DFT results

formula; symmetry; system; method; remark; result
HfZrO4; P-1; Re on Hf's site, an ordered alloy, in the growth that favours it most, with chemical potentials relative to the elements of 0 eV for Re and -6.48 eV for Hf; r²SCAN with HSE06 band edges; not checked against measurements; "ΔEf(q = +3) with the Fermi energy at the VBM -4.94 eV; ΔEf(q = +2) with the Fermi energy at the VBM -3.54 eV; ΔEf(q = +1) with the Fermi energy at the VBM -1.62 eV; ΔEf(q = 0) with the Fermi energy at the VBM 1.35 eV; ΔEf(q = -1) with the Fermi energy at the VBM 5.81 eV; ΔEf(q = -2) with the Fermi energy at the VBM 10.69 eV"
Al3As4In; P-43m; chlorine dopant on an arsenic site, ordered alloy, under the most favorable growth conditions for the defect, Δμ_Cl = -2.24 eV and Δμ_As = -0.78 eV relative to the elemental phases; r²SCAN with HSE06 band edges; not checked against measurements; "ΔEf(q = +2) with the Fermi energy at the VBM 0.25 eV; ΔEf(q = 0) with the Fermi energy at the VBM 2.70 eV; ΔEf(q = -2) with the Fermi energy at the VBM 7.34 eV; ΔHf (EF = E_VBM + Eg/2) 2.40 eV"
Ge4S3Se; P-1; tin dopant on a selenium site, ordered alloy, under the most favorable growth conditions for the defect, Δμ_Sn = -0.47 eV and Δμ_Se = -0.48 eV relative to the elemental phases; r²SCAN+rVV10 with HSE06 band edges; not checked against measurements; ΔEf(q = -2) with the Fermi energy at the VBM 4.06 eV
CdMg3Te4; P-43m; gold dopant on a magnesium site, ordered alloy, Δμ_Au = 0 eV and Δμ_Mg = 0 eV relative to the elemental phases; r²SCAN+rVV10 with HSE06 band edges; not checked against measurements; "ΔEf(q = +2) with the Fermi energy at the VBM 2.85 eV; ΔEf(q = +1) with the Fermi energy at the VBM 2.74 eV; ΔEf(q = -1) with the Fermi energy at the VBM 4.13 eV; ΔHf (EF = E_VBM + Eg/2) 2.76 eV"
ordered inverse spinel dizinc stannate; P4_122; cadmium dopant on a zinc site, Wyckoff 4c, CN = 4 (O), d_avg = 1.99 Å, growth conditions minimizing the formation energy, with μ_Cd − μ_Cd(element) = -1.52 eV and μ_Zn − μ_Zn(element) = -2.18 eV; r²SCAN with HSE06 band edges; not checked against measurements; "ΔEf(q = 0) with the Fermi energy at the VBM 0.11 eV; ΔHf (EF = E_VBM + Eg/2) 0.11 eV"
zinc-blende aluminum monophosphide; F-43m; barium dopant on an aluminum site, Δμi = 0 for all elements, relative to the elemental phases; hybrid DFT (HSE06); "not converged with the cell's size; not checked against measurements"; ΔEf(q = +1) with the Fermi energy at the VBM 1.93 eV
luzonite AlAs4Ga3; -; silicon at an interstitial site, atomically ordered alloy, growth limit most favourable to defect formation, silicon chemical potential of 0 eV measured from the element; r²SCAN with HSE06 band edges; "a lower state may be missing; an unsure finite-size correction; not checked against measurements"; ΔEf(q = +3) with the Fermi energy at the VBM 2.58 eV
Al4AsSb3; P-43m; manganese dopant on an aluminum site, ordered alloy, under the most favorable growth conditions for the defect, Δμ_Mn = -0.43 eV and Δμ_Al = -0.3 eV relative to the elemental phases; r²SCAN+rVV10 with HSE06 band edges; "the defect may not keep this charge in a larger cell; not checked against measurements"; ΔEf(q = -2) with the Fermi energy at the VBM 3.79 eV